DFT results

- bare (110) face of Mo, one impact of a neutral 25 eV Ne atom, incident along the normal, aimed at a point 0.1 Å from the highest Mo atom, on a line that passes 0.10 Å from Mo at the top and 1.47 Å from Mo 2.1 Å below the top, slab at 0 K: r²SCAN molecular dynamics (remark: one trajectory, not a mean) final translational energy E_f of scattered Ne 12.19 eV, percentage of initial kinetic energy retained by the reflected neon 48.8 %, final polar angle of the scattered Ne atom relative to the surface normal 10 deg, angle through which the reflected Ne projectile is deflected from its original direction 170 deg